Calculated properties

Q: What does DD-PBE0 on HSE06 geometries give for the B<sub>Al</sub>-Y<sub>Al</sub> associate in AlN (aluminum nitride) (charge +1, spin 1/2, about Cs symmetry, nucleus: Al with 4 N at 1.87 to 1.94 Å, 1.94 Å from the atom with the most spin) (remark: the isotropic part lacks core polarization)?
A: The isotropic ²⁷Al hyperfine coupling a is -22.7 MHz and the axial ²⁷Al hyperfine coupling b (A∥ = a + 2b) is 0.90 MHz.